## GaSb, antimony-on-gallium antisite, charge 0, atom: Sb with 4 Sb at 2.90 to 2.93 Å, part of the defect
PBEsol ΔSCF on r2SCAN geometries results
remark: such values missed their lab check, which had only other elements; one k-point can split like atoms by about 0.3 eV; less sure, as charge may have moved towards the hole
ΔE<sub>B</sub>(Sb 3d) relative to the perfect crystal: 0.33 eV